Simulation summary

## p(2×2)-O/Ir(111) (0.25 ML, fcc hollow), C atom (in C3H5O; bonded to O and C, and to O of the surface) of reacted EtCOOH (split into C3H5O (on Ir and O) and OH (on Ir)), at a coverage of 0.98/nm²
r2SCAN ΔSCF on r2SCAN+rVV10 geometries results
remark: its lab check passed, but had no case like this; other products may be lower
binding energy of the C 1s photoemission line (zero at the Fermi level, calibrated using one measured line): 286.95 eV

## amorphous Al2O3 with 7.2 OH per nm², C atom (bonded to 3 H and N; one of 4 alike) of intact adsorbed SiMe2(NMe2)2, coverage 0.90 per nm²
HSE06 ΔSCF on r2SCAN+rVV10 geometries results
remark: its lab check passed, but had no case like this; one small patch, and a learned potential made the glass; the surface is metastable, as it has a lower form
C 1s BE (vs. E_vac of the adsorbate-free surface, one-point calibration to experiment): 291.29 eV

## Ru(0001) with one hcp-bound O atom per four top-layer Ru atoms (2×2 periodicity), C atom (in C8H13Pt; bonded to 3 H and Pt; one of 2 alike) of the adsorbed product of the step Pt(MeCp)Me3 → Pt(MeCp)Me2* + Me*, at a coverage of 0.99/nm²
r2SCAN ΔSCF on r2SCAN+rVV10 geometries results
remark: its lab check passed, but had no case like this; the product may have lower forms
binding energy of the C 1s photoemission line (zero at the Fermi level, calibrated using one measured line): 283.65 eV

## clean W(110), C atom (in C8H10O2Ru; bonded to 3 C and Ru; one of 2 alike) of reacted tricarbonyl(2,3-dimethylbutadiene)ruthenium (split into C8H10O2Ru (on W) and CO (on W)), at a coverage of 0.88/nm²
r2SCAN ΔSCF on r2SCAN+rVV10 geometries results
remark: its lab check passed, but had no case like this; other products may be lower; a charge-transfer final state, so the main line may lie higher
binding energy of the C 1s photoemission line (zero at the Fermi level, calibrated using one measured line): 284.77 eV

## α-cristobalite SiO₂(101) slab with single (Q3) silanols at a coverage of 4.9 nm⁻², C atom (in C12H31MoN4; bonded to N and 3 C; C-N 1.44 Å, C-C 1.54 Å) of the adsorbed product of the step O-H* + Mo(NtBu)2(NMe2)2 → O-Mo(NtBu)(NHtBu)(NMe2)2*, at a coverage of 0.61/nm²
HSE06 ΔSCF on r2SCAN+rVV10 geometries results
remark: its lab check passed, but had no case like this; the product may have lower forms
C 1s BE (vs. E_vac of the adsorbate-free surface, one-point calibration to experiment): 292.16 eV

## hydroxylated bixbyite Y₂O₃(111) surface with 3.1 bridging OH groups per nm², C atom (in C6H6N; bonded to N and 2 C, and to Y of the surface) of the adsorbed product of the step OH* + aniline → NHPh* + H2O, at a coverage of 0.52/nm²
r2SCAN ΔSCF on r2SCAN+rVV10 geometries results
remark: its lab check passed, but had no case like this; the product may have lower forms
C 1s BE (vs. E_vac of the adsorbate-free surface, one-point calibration to experiment): 289.91 eV

## bare (-111) surface of monoclinic ZrO₂, C atom (in C9H24HfN3; bonded to 3 H and C; one of 3 alike) of the adsorbed product of the step Hf(NEtMe)4 → Hf(NEtMe)3* + NEtMe*, at a coverage of 0.75/nm²
r2SCAN ΔSCF on r2SCAN+rVV10 geometries results
remark: its lab check passed, but had no case like this; the product may have lower forms
C 1s BE (vs. E_vac of the adsorbate-free surface, one-point calibration to experiment): 289.96 eV

## bare monoclinic HfO2(-111), C atom (in C5HF6O2; bonded to O and 2 C; one of 2 alike) of reacted hexafluoroacetylacetone (enol) (split into C5HF6O2 (on Hf) and H (on O)), coverage 0.76 per nm²
HSE06 ΔSCF on r2SCAN+rVV10 geometries results
remark: its lab check passed, but had no case like this; other products may be lower; less sure, as electrons probably drifted into a level that the hole pulls down
C 1s BE (vs. E_vac of the adsorbate-free surface, one-point calibration to experiment): 293.24 eV

## β-Si₃N₄(0001) termination carrying 6.0 NH₂ + 6.0 NH per nm², C atom (in C4H15HfN4; bonded to 3 H and N; one of 4 alike) of the adsorbed product of the step N-Hf(NMe2)3* + N2H4 → N-Hf(NMe2)2(NHNH2)* + HNMe2 (earlier: Hf(NMe2)4 binds at N-H and loses NMe2 as HNMe2), at a coverage of 0.67/nm²
r2SCAN ΔSCF on r2SCAN+rVV10 geometries results
remark: its lab check passed, but had no case like this; the product may have lower forms
C 1s BE (vs. E_vac of the adsorbate-free surface, one-point calibration to experiment): 289.23 eV

## clean Mo(110), C atom (bonded to 2 H and 2 C; one of 2 alike) of intact adsorbed Ru(EtCp)2, at a coverage of 0.89/nm²
RPBE ΔSCF on r2SCAN+rVV10 geometries results
remark: its lab check passed, but had no case like this; partly dissociated, with a bond stretched by over 18%
binding energy of the C 1s photoemission line (zero at the Fermi level, calibrated using one measured line): 285.47 eV

## bare NiSi(010), in the setting Pnma, whose b is the shortest axis, C atom (in CH3; bonded to 3 H, and to Si of the surface) of reacted AlMeCl2 (split into AlCl2 (on Ni and Si) and CH3 (on Si)), coverage 0.89 per nm²
r2SCAN ΔSCF on r2SCAN+rVV10 geometries results
remark: its lab check passed, but had no case like this; the thin slab distorts; the surface is metastable, as it has a lower form; other products may be lower
binding energy of the C 1s photoemission line (zero at the Fermi level, calibrated using one measured line): 283.20 eV

## gaseous tris(N,N'-diisopropylformamidinato)indium (In(iPr-fmd)3), C atom (bonded to 3 H and C; one of 12 alike), isolated, in vacuum
PBEsol ΔSCF on r2SCAN+rVV10 geometries results
remark: its lab check passed, but lacked some of these elements
binding energy E_b of the carbon 1s level with respect to the vacuum level on a scale anchored to one measured peak: 289.83 eV
C 1s binding energy shift relative to C bonded to 4 H in gas-phase CH₄: -1.01 eV

## gaseous hexamethyldisilazane (SiMe3(NHSiMe3)), C atom (bonded to 3 H and Si; one of 6 alike), isolated, in vacuum
PBEsol ΔSCF on r2SCAN+rVV10 geometries results
binding energy E_b of the carbon 1s level with respect to the vacuum level on a scale anchored to one measured peak: 289.66 eV
C 1s binding energy shift relative to C bonded to 4 H in gas-phase CH₄: -1.18 eV

## F/Si(100)-(2×1) (1 ML, one F per dimer atom), C atom (in CH3; bonded to 3 H, and to Si of the surface) of reacted AlMe3 (split into C2H6AlF (with F from the slab, on F) and CH3 (on Si)), at a coverage of 0.85/nm²
PBEsol ΔSCF on r2SCAN+rVV10 geometries results
remark: its lab check passed, but had no case like this; other products may be lower
C 1s BE (vs. E_vac of the adsorbate-free surface, one-point calibration to experiment): 289.93 eV

## bare (110) face of RuAl, C atom (bonded to O and Co, and to 2 Ru and Al of the surface; one of 3 alike) of intact adsorbed dicobalt hexacarbonyl tert-butylacetylene, at a coverage of 1.00/nm²
r2SCAN ΔSCF on r2SCAN+rVV10 geometries results
remark: its lab check passed, but had no case like this; at best metastable, as a reacted form is lower
binding energy of the C 1s photoemission line (zero at the Fermi level, calibrated using one measured line): 285.30 eV

## clean Cu(111), C atom (bonded to 3 H and Si; one of 3 alike) of intact adsorbed SiMe3Cl, at a coverage of 1.14/nm²
PBEsol ΔSCF on r2SCAN+rVV10 geometries results
remark: its lab check passed, but had no case like this; the hole is probably overscreened in this small cell
binding energy of the C 1s photoemission line (zero at the Fermi level, calibrated using one measured line): 284.32 eV